Task: estimate the MACE-MPA-0 (machine-learned potential) result for MgCd2Te3 (Cmc21) (-1.5% uniaxial strain along [001]).
Answer: average volume per atom 35.9 Å³/atom

Q: What does HSE give for Be3ZnSe4 (P-43m) (at 7.5 GPa)?
A: The average volume per atom is 17.0 Å³/atom.

Task: estimate the rev-vdW-DF2 result for SrIr2B2N (I4/mmm) (at 5 GPa).
Answer: average volume per atom 12.5 Å³/atom

Q: What does GGA-PBEsol give for ordered SrS0.5Se0.5 (R-3m)?
A: The average volume per atom is 28.2 Å³/atom.